fluorite-type PtSn₂ (Fm3̄m), substitutional Cu on the Pt site (Cu_Pt), doped with 12.5% copper / HSE / density of states N(E) averaged over approximately EF ± 0.4 eV: 0.277 states/eV per atom
tetragonal NbNiGe (I4/mmm), substitutional Sb on the Ge site (Sb_Ge), 1/10 substitution / r²SCAN / density of states N(E) averaged over approximately EF ± 0.4 eV: 0.619 states/eV per atom